A surface O atom (bonded to 3 Al; accepting an H bond from O; 3.0 Å below the adsorbate-free surface's top heavy atom) beside intact adsorbed BF3 on amorphous Al2O3 with 7.2 OH per nm² (coverage 0.90 per nm²) was studied in r2SCAN+rVV10 (remark: one small patch, and a learned potential made the glass; the surface is metastable, as it has a lower form; a bond of the surface opens), where its shortest bond length O-Al equals 1.77 Å, its longest bond length O-Al equals 1.91 Å and its hydrogen-bond length from H to its acceptor (accepted from O) equals 1.67 Å. Within rev-vdW-DF2, the reaction OH* → H* + O* on Ir(211) is found to have a O-H distance in the transition state (breaking bond) of 1.39 Å, a magnitude of the transition state's imaginary frequency (rigid slab) of 1332 cm-1, a net Bader charge on the adsorbate in the transition state of -0.57 e and a zero-point correction to the forward barrier of -0.19 eV.